DFT results

Within HSE06, Re on Ga's site in wurtzite GaN in P63mc (charge +1, spin 1/2, about Cs symmetry, nucleus: Re with 4 N at 1.93 to 2.04 Å, part of the defect and with the most spin) (remark: transition-metal guests' couplings missed their lab check; the orbital term is left out, and may be large) is found to have an anisotropic ¹⁸⁷Re hyperfine constant b (A∥ = a + 2b) of -213 MHz. Within PBEsol on HSE06 geometries, the Re_Ti defect in tetragonal SrTiO₃ (charge +2, spin 1/2, about C1 symmetry, nucleus: Re with 6 O at 1.84 to 1.96 Å, part of the defect and with the most spin) (remark: transition-metal guests' couplings missed their lab check; some of the distortion may be the host's own; the orbital term is left out, and may be large) is found to have an anisotropic ¹⁸⁷Re hyperfine constant b (A∥ = a + 2b) of -174 MHz. The Re_Al defect in sapphire (Al₂O₃) (charge -1, spin 1/2, about C1 symmetry, nucleus: Re with 6 O at 2.08 to 2.13 Å, part of the defect and with the most spin) was studied in PBEsol on HSE06 geometries (remark: transition-metal guests' couplings missed their lab check; the orbital term is left out, and may be large), where its anisotropic ¹⁸⁷Re hyperfine constant b (A∥ = a + 2b) equals -229 MHz.